Calculated properties

| formula | symmetry | system | method | remark | result |
|---|---|---|---|---|---|
| BiSb2GaTe6 | Cm | - | vdW-DF2 | doubtful: the average over energy may be far from the value at the Fermi level itself, and can even change the other way | density of states N(E) averaged over approximately EF ± 0.4 eV 0.357 states/eV per atom |
| UAu2Al2 | Cmme | - | r2SCAN meta-GGA | not the ground state | density of states N(E) averaged over approximately EF ± 0.4 eV 0.852 states/eV per atom; near-EF spin polarization 44.98 %; maximum local spin moment 2.626 μB |
| Ti5Ni3 | Im-3m | - | DFT (PBEsol) | doubtful: the average over energy may be far from the value at the Fermi level itself, and can even change the other way | density of states N(E) averaged over approximately EF ± 0.4 eV 1.472 states/eV per atom |
| LaSc2Zn | P4/mmm | Lu substituting for Sc, 1 in 16 | r2SCAN meta-GGA | - | density of states N(E) averaged over approximately EF ± 0.4 eV 1.127 states/eV per atom |